DFT results

We ran transition-state theory on HSE06-D3(BJ)//r2SCAN+rVV10 with a CCSD(T) cluster correction on the etch step (*Si)SiH3 + *Si-H → *Si-*Si + SiH4(g), where the two that stay were already bonded before the step (SiH4 leaving, with a neighbour's H; once the site has reacted with 2 H2) on Si(100)-(2×1), with one H on each dimer atom (1.18 nm² cell) (remark: r2SCAN+rVV10 missed its lab check on barriers; a lower path may exist) and found that its log10 of the rate coefficient for barrier crossing in s⁻¹ at 25 °C is -22.7, its log10 of the rate coefficient for barrier crossing in s⁻¹ at 250 °C is -7.2 and its log10 of the rate coefficient for barrier crossing in s⁻¹ at 600 °C is 1.1.

When the reaction H* + H* → H2(g) (recombinative desorption) at the two atoms of one dimer (Ge-H and Si-H) on otherwise clean Ge(001)-2×1 (2.56 nm² cell) is calculated with transition-state theory on RPBE//r2SCAN+rVV10 (remark: r2SCAN+rVV10 missed its lab check on barriers; a higher saddle may lie on the way; other bonds change too; the surface rearranged as it relaxed), the log10 of the rate coefficient for crossing the barrier, in s⁻¹, at 300 °C is -1.5, the log10 of the rate coefficient for crossing the barrier, in s⁻¹, at 400 °C is 0.8 and the log10 of the rate coefficient for crossing the barrier, in s⁻¹, at 500 °C is 2.4.

When the reaction O-H* + O-MoO2Cl* → (O)2MoO2* + HCl (later ligand exchange; following O-H* + MoO2Cl2 → O-MoO2Cl* + HCl; the grafted Mo is bonded to two O of the surface) on hydroxylated monoclinic HfO₂(1̄11) with 2.3×10¹⁴ cm⁻² terminal and 2.3×10¹⁴ cm⁻² bridging OH groups (1.31 nm² supercell) is calculated with transition-state theory on ωB97M-V//r2SCAN+rVV10 (remark: r2SCAN+rVV10 missed its lab check on barriers; a higher saddle may lie on the way; a lower path may exist; the saddle may be that of another motion), the log10 of the rate coefficient for crossing the barrier, in s⁻¹, at 100 °C is -28.5, the log10 of the rate coefficient for crossing the barrier, in s⁻¹, at 200 °C is -19.5, the log10 of the rate coefficient for crossing the barrier, in s⁻¹, at 300 °C is -13.6 and the log10 of the rate coefficient for crossing the barrier, in s⁻¹, at 400 °C is -9.5.

We ran transition-state theory on HSE06-D3(BJ)//r2SCAN+rVV10 on the reaction O-H* + (O)2Hf(C5H5)(NMe2)* → (O)3Hf(C5H5)* + HNMe2 (later ligand exchange; following O-H* + HfCp(NMe2)3 → O-Hf(C5H5)(NMe2)2* + HNMe2 and then O-H* + O-Hf(C5H5)(NMe2)2* → (O)2Hf(C5H5)(NMe2)* + HNMe2; the grafted Hf is bonded to two O of the surface) on amorphous SiO₂ with 4.1 OH groups per square nanometer (1.45 nm² supercell) (remark: r2SCAN+rVV10 missed its lab check on barriers; a lower path may exist; may be largely strain; one patch of a glass that a learned potential made) and found that its log10 of the rate coefficient for crossing the barrier, in s⁻¹, at 100 °C is -24.5, its log10 of the rate coefficient for crossing the barrier, in s⁻¹, at 200 °C is -16.9, its log10 of the rate coefficient for crossing the barrier, in s⁻¹, at 300 °C is -12.0 and its log10 of the rate coefficient for crossing the barrier, in s⁻¹, at 400 °C is -8.5.

When the reaction Ge-H* + AlMe3 → Ge-AlMe2* + CH4 (ligand exchange on a hydrogen-ended surface) on Ge(100)-(2×1), with one H on each dimer atom (1.28 nm² cell) is calculated with transition-state theory on HSE06-D3(BJ)//r2SCAN+rVV10 (remark: not checked against measurements), the log10 k (s⁻¹) for barrier crossing from the adsorbed state, 300 °C is 5.8 and the log10 k (s⁻¹) for barrier crossing from the adsorbed state, 400 °C is 6.8.

When the reaction N-H* + AlEt3 → N-AlEt2* + C2H6 (first ligand exchange) on beta-Si₃N₄ (0001) surface, 6.0 NH₂/nm² + 6.0 NH/nm² (1.50 nm² supercell) is calculated with transition-state theory on HSE06-D3(BJ)//r2SCAN+rVV10 (remark: r2SCAN+rVV10 missed its lab check on barriers), the log10 k (s⁻¹) for barrier crossing from the adsorbed state, 100 °C is -2.2, the log10 k (s⁻¹) for barrier crossing from the adsorbed state, 200 °C is 0.9, the log10 k (s⁻¹) for barrier crossing from the adsorbed state, 300 °C is 3.0 and the log10 k (s⁻¹) for barrier crossing from the adsorbed state, 400 °C is 4.4.